Computed values

[HSE06] WCo5Al4 (P4/mmm), (110) surface, 7.8 Å film: density of states within about 0.2 eV of the Fermi energy = 0.339 states/eV per atom
[AM05] Zr₅Rh₄Cu (110) (P4/mmm), 9.3 Å film: density of states within about 0.2 eV of the Fermi energy = 0.844 states/eV per atom
[HSE06] Mg₃Y₄Bi (101̄0) (R3̄m), 7.7 Å film: calculated electronic band gap = 0.0 eV
[r²SCAN+SOC] La₆InGe₂ (P6̄2m): cell volume per atom = 31 A^3/atom
[PBEsol] RhCu₂In (100) (I4̄m2), 5.8 Å film: surface energy = 1.6 J m⁻²
[PBEsol] UCoSn (101̄0) (P6̄2m), 6.0 Å film: surface energy = 1.6 J m⁻²
[r²SCAN+SOC] Ga₃AlN₂As₂ (010) (Cm), 7.1 Å film: electron affinity (EA) = 4.1 eV
[BLYP] AlB2-type TiB2 (P6/mmm), (10-11) surface, 12.1 Å film: density of states within about 0.2 eV of the Fermi energy = 0.259 states/eV per atom
[PBEsol+DMFT] Sc₃RuPt₂ (110) (P4/mmm), 4.6 Å film: maximum long-time d-shell magnetic moment in the paramagnetic phase = 0.058 μB, largest equal-time local magnetic moment of any d shell = 1.457 μB, quasiparticle mass renormalisation = 1.032
[HSE06] AgBi₃O₄Br₂ (Amm2): average electron effective mass = 0.43 m_e
[r2SCAN] Fe₅Ni (C2/m) (remark: not the ground state): net spin moment = 2.3 Bohr magnetons per atom
[PBEsol] Ti6CO2 (Pnnm), neutral C interstitial, 36-atom cell (remark: doubtful: a label or description may not fit the structure that was computed): density of states within about 0.4 eV of the Fermi energy = 0.685 states/eV per atom
[PET-MAD-S 1.6 (machine-learned potential)] BaPdAg₂ (R3̄m): C44 = 9.42 GPa, VRH Poisson's ratio = 0.335, polycrystalline longitudinal elastic wave velocity v_l = 3.175 km/s, aggregate shear-wave velocity V_S = 1.582 km/s, Debye characteristic temperature from elastic data = 179.1 K
[rev-vdW-DF2] Pb₂MoO₅ (I4mm): median of the energy distribution of optical transitions = 5.674 eV
[SevenNet-l3i5 (machine-learned potential)] V₂W (P3̄m1) (remark: without LO-TO splitting): maximum zone-center phonon frequency (no LO-TO splitting) = 172 1/cm
[BEEF-vdW] Cd₄ZnS₄Te (100) (I4̄m2), 4.1 Å film: electron affinity (EA) = 4.0 eV
[optB88-vdW] ZrAuZn₂ (110) (Fm3̄m), 6.7 Å film: work function = 4.4 eV
[WC] Ni2CuAl (Pmmm), (110) surface, 6.2 Å film: density of states within about 0.2 eV of the Fermi energy = 0.421 states/eV per atom
[PET-OMAD-S (machine-learned potential)] ScTiP (P4/nmm), (001) surface, 14.1 Å film: surface energy = 1.1 J m⁻²
[r2SCAN] Mg3Au12In (P4/mmm), Ga substituting for Au (site 4 of 5), 1 in 24: density of states within about 0.4 eV of the Fermi energy = 0.314 states/eV per atom
[PBEsol] Ti4C3O (R-3m), neutral Ti vacancy (next to 3 C and 3 O), 32-atom cell, from the pure elements: energy of formation = 3.9 eV
[r²SCAN+rVV10] breyite (CaSiO3) (P-1), Bi substituting for Si (site 1 of 3), 1 in 6: net spin magnetization integrated over the cell = 1 μB, maximum local spin moment = 0.317 μB
[HSE06] ZrTi₄Mn (010) (C2/m), 8.9 Å film: density of states within about 0.2 eV of the Fermi energy = 0.699 states/eV per atom
[r2SCAN] InNiF₆ (R3̄), Pb_In center, 1 in 4: a = 5.079 angstrom, lattice parameter c = 13.86 angstrom, average distance from the impurity site to the 6 nearest atoms = 2.079 angstrom, volumetric strain based on volume per atom = 1.029 %
[r2SCAN] HfTi₃Pd₄In₂Sb₂ (C2) (remark: doubtful): average electron effective mass = 1.12 m_e
[HSE06] SrCuCrAs₂ (I4̄m2): net spin moment = 0.6 Bohr magnetons per atom
[SevenNet-0 (machine-learned potential)] Cd₂Hg₃S₂Te₃ (R3m): modulus of rigidity (Hill average) = 8.94 GPa, Young's modulus (Voigt–Reuss–Hill average) = 24.77 GPa, C11 = 47.62 GPa, C12 = 28.66 GPa, C13 = 27.49 GPa, C33 = 62.97 GPa
[PBEsol] GaAlAsSb (Pmc21), (010) surface, 7.2 Å film: surface energy = 0.5 J m⁻²
[r2SCAN] Cs₃Rb₂AuBi₂ (R3̄m) (remark: doubtful): hole effective mass m_h* harmonically averaged over directions = 1.020 m_e
[rVV10] VPtSSe₃ (Cm), sheet, 1 layer: cleaving energy = 0.5 J m⁻²
[r2SCAN] MnCo₂Ga₄ (P4/mmm), neutral V_Mn center, 28-atom cell (remark: doubtful: the run may have ended in a false, metastable or unconverged electronic or spin state): spin polarization around the Fermi energy = -0.49 %, net spin magnetization integrated over the cell = 2.05 μB
[LDA] fluorite-type PtSn₂ (110), 9.1 Å film (remark: doubtful): work function = 4.7 eV